{"compound": "Cs₂AuH₂", "space_group": "#166", "method": "r2SCAN+rVV10", "volume [Å³ per atom]": 43.6}
{"compound": "Pd₃GeSb₂", "space_group": "#62", "method": "DFT-r2SCAN", "volume [Å³ per atom]": 19.4}